Computed values

| Compound | Method | Remark | Result |
|---|---|---|---|
| amorphous SiB:H (67 at.% Si, 21 at.% B and 12 at.% H, ρ = 2.285 g/cm³) | r²SCAN+rVV10 | a learned potential made the glass | Young's modulus 114.524 GPa; ⟨CN⟩ 4.345; average bond length 2.200 Å; formation energy E_f 0.260 eV/atom; hydrostatic stress (compression positive) 0.720 GPa |
| amorphous Si:H (71 at.% Si and 29 at.% H, ρ = 2.209 g/cm³) | r²SCAN+rVV10 | a learned potential made the glass | Young's modulus 87.658 GPa; average bond length 2.328 Å; formation energy E_f 0.238 eV/atom; hydrostatic stress (compression positive) 4.297 GPa |
| amorphous SiNO (atomic ratio Si:N:O = 77:17:6, ρ = 2.220 g/cm³) | r²SCAN+rVV10 | a learned potential made the glass | Young's modulus 107.170 GPa; ⟨CN⟩ 3.623; average bond length 2.167 Å; formation energy E_f -0.297 eV/atom; hydrostatic stress (compression positive) -3.925 GPa |
| amorphous Si75C17O8 at 2.451 g/cm³ | r²SCAN+rVV10 | a learned potential made the glass | Young's modulus 143.138 GPa; average bond length 2.154 Å; formation energy E_f -0.096 eV/atom; hydrostatic stress (compression positive) -3.016 GPa |
| amorphous SiC₄.₅₅₆ (ρ = 2.842 g/cm³) | r²SCAN+rVV10 | a learned potential made the glass | Young's modulus 343.200 GPa; ⟨CN⟩ 3.567; average bond length 1.660 Å; formation energy E_f 0.559 eV/atom; hydrostatic stress (compression positive) 6.109 GPa |
| amorphous SiC:H (42 at.% Si, 40 at.% C and 18 at.% H, ρ = 2.102 g/cm³) | r²SCAN+rVV10 | a learned potential made the glass | Young's modulus 135.878 GPa; average bond length 1.921 Å; formation energy E_f 0.163 eV/atom; hydrostatic stress (compression positive) -6.469 GPa |
| amorphous C70Si23H7 at 2.629 g/cm³ | r²SCAN+rVV10 | a learned potential made the glass | Young's modulus 237.901 GPa; ⟨CN⟩ 3.571; average bond length 1.718 Å; formation energy E_f 0.473 eV/atom; hydrostatic stress (compression positive) 3.567 GPa |
| amorphous C:H (60 at.% C and 40 at.% H, ρ = 2.391 g/cm³) | r²SCAN+rVV10 | a learned potential made the glass | Young's modulus 343.986 GPa; ⟨CN⟩ 3.667; average bond length 1.496 Å; formation energy E_f 0.240 eV/atom; hydrostatic stress (compression positive) 23.081 GPa |